1. Ga dangling bond (backed by two As and one O) with added NH2 near the interface of Al2O3 on cation-terminated In0.5Ga0.5As(001), bottom cation-terminated (001) In0.5Ga0.5As/Al2O3 interface #2, site 0.3 Å into In0.5Ga0.5As: HISS (remark: one site in one model; the site was built around H, so may be tight; a lower structure may be missing; the passivant also bonds to other atoms; not checked against measurements) energy released on binding a free NH2 radical (positive if bound), charge 0 throughout 3.52 eV, NH2 dissociation energy to the free NH2 radical, Fermi level at the valence-band edge of In0.5Ga0.5As 2.13 eV, binding energy relative to an isolated NH2 radical (positive if bound), EF at the middle of the In0.5Ga0.5As gap 2.54 eV, binding energy (positive if bound) relative to a free NH2 radical, Fermi level at the CBM of In0.5Ga0.5As 2.96 eV